First-principles data

We ran HSE06 on Ba3V2O8 in R-3m (-0.5% uniaxial strain along [1-100]) and found that its calculated bandgap energy is 5.3 eV. Experiment gives unstrained Ba3V2O8 (rhombohedral, R-3m) an optical gap of 4.0 eV (fundamental absorption boundary, optical absorption).
We ran LDA on Rh5Fe in P4/mmm (remark: not the ground state) and found that its DOS near EF (about ±0.2 eV) is 1.289 states/eV per atom, its spin polarisation in the vicinity of the Fermi level is 4.21 % and its largest local spin magnetic moment μ_spin is 2.334 μB.
We ran r2SCAN on Nb5Ag in Cmmm (-1.6% uniaxial strain along [001]) and found that its lattice parameter a is 4.717 angstrom, its b is 13.59 angstrom, its c is 3.317 angstrom, its crystallographic density Dx is 8.939 g/cm3, its mean distance to the closest neighbouring atom is 2.786 angstrom and its d_min(Ag–first shell) is 2.883 angstrom.
We ran HSE06 on CaPtO3 in Cmcm (+0.75% shear strain between [100] and [010]) and found that its calculated bandgap energy is 3.0 eV.
When BaMgIn3 in I-4m2 is calculated with r2SCAN, the lattice parameter a is 4.835 angstrom, the c is 12.60 angstrom, the crystallographic density Dx is 5.706 g/cm3, the mean distance to the closest neighbouring atom is 3.076 angstrom, the d_min(In–first shell) is 2.873 angstrom and the longest In bond length in the first coordination shell is 2.963 angstrom.
We ran rMS-RPBEl on MoAu4 in C2/m (+2% biaxial strain in the (010) plane, other dimensions held) and found that its DOS near EF (about ±0.4 eV) is 0.648 states/eV per atom and its largest local spin magnetic moment μ_spin is 1.946 μB.
We ran HSE06 on LaSmRh4Si4 in Cmmm (+1% biaxial strain in the (010) plane) and found that its DOS near EF (about ±0.2 eV) is 0.484 states/eV per atom and its spin polarisation in the vicinity of the Fermi level is 30.54 %.
We ran MACE-MPA-0 (machine-learned potential) on InGaS3 in P63/mmc (remark: without LO-TO splitting) and found that its top zone-centre optical mode is 331 cm^-1.
We ran SevenNet-0 (machine-learned potential) on Fe6GaIn in P4/mmm and found that its ΔEf is 0.0 eV/atom.
When B4P3As in Amm2 is calculated with GFN1-xTB (tight binding), the B0 is 160 GPa.
When Sc2GaAl2N5 in I-4m2 is calculated with HSE06, the calculated bandgap energy is 3.2 eV.
When PbSn4S5 in R-3m (+2.4% uniaxial strain along [0001]) is calculated with mBEEF, the mean atomic volume is 25 A^3/atom.